compound, case, method, remark, Nb 3d binding energy minus that of niobium substituting for tin in charge state +1 [eV]
cassiterite (tin dioxide), "niobium-on-tin substitution paired with a zinc-on-tin substitution, charge -1, atom: Nb with 6 O at 1.87 to 2.11 Å, part of the defect", PBEsol ΔSCF on r2SCAN geometries, "such values missed their lab check, which had only other elements; less sure, as charge may have moved towards the hole", -1.13